Calculated properties

Cs₃CuTiSe₄ [P2/c], temperature: 200; Boltzmann equation in PET-OMAD, on a structure that the potential relaxed and DFT didn't; relative coherence contribution to the lattice thermal conductivity at 200 K (BTE, machine-learned potential): 31 %; 4ph share of the total scattering rate of heat-carrying phonons at 200 K (phonon BTE with an ML potential): 14 %; mean free path above which phonons carry half of the heat at 200 K (Boltzmann transport, machine-learned potential): 3.0 nm